transition-state theory on rev-vdW-DF2//r²SCAN+rVV10 run on Cu2O(100) surface bearing 5.6 bridging OH groups per nm², representing the native oxide of copper, reaction Mo(cht)(CO)3 → Mo(cht)(CO)2* + CO (Mo(cht)(CO)3 = tricarbonyl(cycloheptatriene)molybdenum), 1.43 nm² slab cell, gas phase at 10 Pa (remark: this method missed its lab check on sticking probabilities) finished: log10 of the net rate per site in s⁻¹ at 150 °C, for this reaction in the absence of competing ones = -11.3, log10 of the net rate per site in s⁻¹ at 250 °C, for this reaction in the absence of competing ones = -9.5, log10 of the net rate per site in s⁻¹ at 350 °C, for this reaction in the absence of competing ones = -8.2, log10 of the net rate per site in s⁻¹ at 450 °C, for this reaction in the absence of competing ones = -7.3
transition-state theory on rev-vdW-DF2//r²SCAN+rVV10 run on amorphous Si3N4 surface with 4.3 NH2 nm⁻² and 4.3 NH nm⁻², reaction [C5H7O2]* + HfCp(NMe2)3 → NMe2* + [C5H7O2]Hf(C5H5)(NMe2)2 (HfCp(NMe2)3 = (cyclopentadienyl)tris(dimethylamido)hafnium) at a full inhibitor layer of acetylacetone (enol) (bound by Hacac + NH2* → C5H7O2* + NH3; 3.4 per nm²), 1.16 nm² slab cell, gas phase at 10 Pa (remark: not checked against measurements; a structure isn't fully relaxed; from a constrained structure, not a true saddle; its edge-sharing tetrahedra may be unusually reactive; one patch of a glass that a learned potential made; other bonds change too; the final products' energy is unknown; the slab has a lower form; with estimated vibrations) finished: log10 of the net rate per site in s⁻¹ at 150 °C, for this reaction in the absence of competing ones = -61.6, log10 of the net rate per site in s⁻¹ at 250 °C, for this reaction in the absence of competing ones = -50.6, log10 of the net rate per site in s⁻¹ at 350 °C, for this reaction in the absence of competing ones = -43.2
transition-state theory on rev-vdW-DF2//r²SCAN+rVV10 run on non-crystalline HfO2 with 6.7 surface OH groups per square nanometer, reaction MoCl5 → MoCl4* + Cl* at a full inhibitor layer of acetic acid (bound by AcOH + OH* → C2H3O2* + H2O; 6.7 per nm²), 1.19 nm² slab cell, gas phase at 10 Pa (remark: not checked against measurements; from a constrained structure, not a true saddle; one patch of a glass that a learned potential made; the final products' energy is unknown; with estimated vibrations) finished: log10 of the net rate per site in s⁻¹ at 250 °C, for this reaction in the absence of competing ones = -39.5, log10 of the net rate per site in s⁻¹ at 400 °C, for this reaction in the absence of competing ones = -31.2, log10 of the net rate per site in s⁻¹ at 550 °C, for this reaction in the absence of competing ones = -25.9
transition-state theory on r²SCAN+rVV10 run on bare molybdenum(110), reaction Si(nBu)(OH)3 → C4H11O3Si* + H* (by O-H scission; Si(nBu)(OH)3 = butyltrihydroxysilane), 1.12 nm² slab cell, gas phase at 10 Pa (remark: this method missed its lab check on sticking probabilities; with estimated vibrations) finished: log10 of the net rate per site in s⁻¹ at 150 °C, for this reaction in the absence of competing ones = 4.3, log10 of the net rate per site in s⁻¹ at 250 °C, for this reaction in the absence of competing ones = 4.3, log10 of the net rate per site in s⁻¹ at 350 °C, for this reaction in the absence of competing ones = 4.3, log10 of the net rate per site in s⁻¹ at 450 °C, for this reaction in the absence of competing ones = 4.2